Computed values

| crystal | case | functional | remark | result |
|---|---|---|---|---|
| the gas-phase dissociative ionization e⁻ + SiEt(OMe)3 → Si(OMe)3 + C2H5⁺ + 2 e⁻ | - | r2SCAN-D4//ωB97X-D3(BJ) | not checked against measurements | reaction threshold energy from thermochemistry at 0 K 11.87 eV |
| aqueous cleavage of the Ti-N bond of Ti(OOH)(OH)2-NHTi(OH)3 (a cluster model of titanium nitride in peroxide) by acid hydrolysis with H3O⁺ | 3 further explicit waters, etchant at 1 mol/L, hydrolysis | ωB97M-V/SMD//B3LYP-D4 | this method missed its lab check; the metal has fewer neighbors than in many solids, so may react far more easily than its film; the metal may hold too few waters; ωB97M-V's barriers on metals are below measured ones; forms with a further bridge, which can be much lower, were left out | gas-phase electronic energy component of the Gibbs free energy of activation at 25 °C 22.6 kJ mol⁻¹; continuum solvation contribution to the Gibbs energy of activation at 25 °C 17.6 kJ mol⁻¹; ZPE correction to the activation free energy at 25 °C -6.2 kJ mol⁻¹; ΔH_therm contribution to ΔG‡(25 °C) -2.9 kJ mol⁻¹; −TΔS‡ at 25 °C 6.8 kJ mol⁻¹ |
| baddeleyite-type hafnium(IV) oxide | Sn substituting for Hf neighboring C substituting for O (SnHf–CO), charge +4, at a 3-fold site of O, C1 symmetry, local vibrational mode: the highest of 3, mainly a stretch of O-C | r2SCAN | its lab check passed, but had no case like this | ν_harm 1515 1/cm; harmonic vibrational wavenumber after ¹²C → ¹³C isotopic substitution of the defect's C 1472 1/cm; harmonic LVM frequency with one ¹⁶O located 1.27 Å from the defect C replaced by ¹⁸O 1498 1/cm |
| clean (111) surface of rhodium | C atom (bonded to H, C and 2 Co) of intact adsorbed dicobalt hexacarbonyl tert-butylacetylene, coverage 1.01 per nm² | PBEsol ΔSCF on r2SCAN+rVV10 geometries | not checked against measurements; at best metastable, as a reacted form is lower | core-level C 1s binding-energy shift (relative to C bonded to H, C and 2 Co in gaseous CCTBA, after adding the adsorbate-free surface's work function) -1.36 eV |